- MgCd4S2Se3 in R3m, on the lattice of MgZn4S2Se3: PBEsol (remark: without LO-TO splitting) top zone-centre optical mode 440 1/cm
- Be3CdTe4 in P-43m, no. 215: PET-OMAD-S (machine-learned potential) (remark: without LO-TO splitting) top zone-centre optical mode 473 1/cm
- WO3 in Pbcn, +0.5% uniaxial strain along [100]: HSE06 (remark: without LO-TO splitting) top zone-centre optical mode 1114 1/cm
- ordered Cs0.5Na0.5MgSb in P4mm, no. 99: PBEsol (remark: without LO-TO splitting) top zone-centre optical mode 267 1/cm
- MgSnN2 in P3m1, no. 156: LDA (remark: without LO-TO splitting) top zone-centre optical mode 675 1/cm
- TaPt2 in Immm: MACE-MPA-0 (machine-learned potential) (remark: doubtful: it relaxed to a cell whose proportions differ from the given one's by over 8%; without LO-TO splitting) top zone-centre optical mode 163 1/cm
- ZrPt2SSe5 in P3m1, no. 156, +2.25% [0001] uniaxial strain, lateral dimensions fixed: r2SCAN+D3(BJ) (remark: without LO-TO splitting) top zone-centre optical mode 316 1/cm
- ordered YP0.5Sb0.5 in P4/mmm, no. 123: r²SCAN (remark: without LO-TO splitting) top zone-centre optical mode 213 1/cm